the second transition state in the aqueous cleavage of the Si-Si bond of Si(OH)3-SiH2PH2 (a cluster model of phosphorus-doped silicon) by F⁻ (3 further explicit waters, etchant at 1 mol/L, associative path; at this point: Si-Si breaks and H transfer) was studied in B3LYP-D4/C-PCM, where its Si–Si(leaving group) distance equals 3.325 Å and its magnitude of the imaginary vibrational frequency equals 66 cm-1.